Calculated properties

Task: estimate the r2SCAN+rVV10 result for the Mössbauer hyperfine parameters of 197Au in CuAuSn2Se4 in Fmm2.
Answer: quadrupolar splitting for Au -4.65 mm/s, electric field gradient (EFG) Vzz at gold nuclei -43.6 ×10²¹ V/m² and EFG asymmetry parameter η at the Au site 0.18

Task: estimate the r2SCAN+rVV10 result for the 197Au Mössbauer spectrum of CsK2Au3As2 in R-3m.
Answer: quadrupolar splitting for Au -4.81 mm/s, electric field gradient (EFG) Vzz at gold nuclei -45.3 ×10²¹ V/m² and EFG asymmetry parameter η at the Au site 0.09

Q: What does r²SCAN give for the Mössbauer hyperfine parameters of 193Ir in SrTa2Ir2 in I4/mmm?
A: The quadrupolar splitting for Ir is -4.06 mm/s, the electric field gradient (EFG) Vzz at iridium nuclei is -26.3 ×10²¹ V/m² and the EFG asymmetry parameter η at the Ir site is 0.00.

Q: What does r²SCAN give for the Mössbauer hyperfine parameters of 193Ir in La3Ir2Cu4 in C2/m?
A: The quadrupolar splitting for Ir is 3.59 mm/s, the electric field gradient (EFG) Vzz at iridium nuclei is 22.5 ×10²¹ V/m² and the EFG asymmetry parameter η at the Ir site is 0.46.

Q: What does r²SCAN give for the Mössbauer hyperfine parameters of 193Ir in FeIr in Pm-3m?
A: The quadrupolar splitting for Ir is -0.01 mm/s.

Task: estimate the r²SCAN result for the 197Au Mössbauer spectrum of ScAuZn in P-6m2.
Answer: quadrupolar splitting for Au 3.89 mm/s, electric field gradient (EFG) Vzz at gold nuclei 36.7 ×10²¹ V/m² and EFG asymmetry parameter η at the Au site 0.00

Task: estimate the r²SCAN result for the 193Ir Mössbauer spectrum of Y3RuIr2In2Sn in Amm2.
Answer: quadrupolar splitting for Ir 4.69 mm/s, electric field gradient (EFG) Vzz at iridium nuclei 30.0 ×10²¹ V/m² and EFG asymmetry parameter η at the Ir site 0.28

Q: What does r2SCAN+rVV10 give for the Mössbauer hyperfine parameters of 193Ir in La6IrTe5 in C2/m?
A: The quadrupolar splitting for Ir is 0.69 mm/s, the electric field gradient (EFG) Vzz at iridium nuclei is 4.05 ×10²¹ V/m² and the EFG asymmetry parameter η at the Ir site is 0.80.

Q: What does r2SCAN+rVV10 give for the Mössbauer hyperfine parameters of 197Au in BiAuSeS in R3m?
A: The quadrupolar splitting for Au is -4.71 mm/s, the electric field gradient (EFG) Vzz at gold nuclei is -44.4 ×10²¹ V/m² and the EFG asymmetry parameter η at the Au site is 0.00.

Task: estimate the r²SCAN result for the 193Ir Mössbauer spectrum of LaIrZn in Pnma.
Answer: quadrupolar splitting for Ir -3.59 mm/s, electric field gradient (EFG) Vzz at iridium nuclei -21.3 ×10²¹ V/m² and EFG asymmetry parameter η at the Ir site 0.78

Task: estimate the r²SCAN result for the Mössbauer hyperfine parameters of 193Ir in ZrTaMn2Ir2Al2 in P-4m2.
Answer: quadrupolar splitting for Ir -0.20 mm/s, electric field gradient (EFG) Vzz at iridium nuclei -1.31 ×10²¹ V/m² and EFG asymmetry parameter η at the Ir site 0.29

Task: estimate the r²SCAN result for the Mössbauer hyperfine parameters of 193Ir in FeCr2IrO8 in Cmmm.
Answer: quadrupolar splitting for Ir -2.63 mm/s, electric field gradient (EFG) Vzz at iridium nuclei -15.6 ×10²¹ V/m² and EFG asymmetry parameter η at the Ir site 0.77

Task: estimate the r²SCAN result for the Mössbauer hyperfine parameters of 193Ir in Ca8Ir2Ag in Cm.
Answer: quadrupolar splitting for Ir -1.25 mm/s, electric field gradient (EFG) Vzz at iridium nuclei -8.10 ×10²¹ V/m² and EFG asymmetry parameter η at the Ir site 0.17

Q: What does r²SCAN give for the Mössbauer hyperfine parameters of 193Ir in Zr2Ir2Ga in C2/c?
A: The quadrupolar splitting for Ir is 5.65 mm/s, the electric field gradient (EFG) Vzz at iridium nuclei is 32.7 ×10²¹ V/m² and the EFG asymmetry parameter η at the Ir site is 0.88.

Q: What does r²SCAN give for the Mössbauer hyperfine parameters of 193Ir in MnCoIrGa in F-43m?
A: The quadrupolar splitting for Ir is 0.66 mm/s, the electric field gradient (EFG) Vzz at iridium nuclei is 4.27 ×10²¹ V/m² and the EFG asymmetry parameter η at the Ir site is 0.00.

Task: estimate the r2SCAN+rVV10 result for the Mössbauer hyperfine parameters of 197Au in BaLaAu2Sb2 in P6_3/mmc.
Answer: quadrupolar splitting for Au 1.81 mm/s, electric field gradient (EFG) Vzz at gold nuclei 17.1 ×10²¹ V/m² and EFG asymmetry parameter η at the Au site 0.00